First-principles data

| compound | symmetry | case | theory | remark | result |
|---|---|---|---|---|---|
| Rh3Ni | I4/mmm | (100) surface, 7.4 Å film | hybrid DFT (HSE06) | - | N(E) within ~0.2 eV of E_F 0.567 states/eV per atom; spin polarization around the Fermi energy -24.97 %; highest spin moment of any atom 1.420 Bohr magnetons |
| (11-20) trigonal Co2AuCu3Sn6 surface | No. 149 | 10.6 Å thick film | AM05 | doubtful: it includes the strain energy of another functional's geometry | surface energy σ 1.17 J m-2 |
| hexagonal Ru3Co | No. 194 | - | PBEsol+DMFT | - | maximum long-time d-shell magnetic moment in the paramagnetic phase 0.194 Bohr magnetons; maximum equal-time d-shell moment 1.571 Bohr magnetons; mass enhancement m*/m 1.287 |
| Mo2Rh2Pt5 | C2/m | (001) surface, 15.6 Å film | hybrid DFT (HSE06) | doubtful: it includes the strain energy of another functional's geometry | surface energy σ 3.07 J m-2 |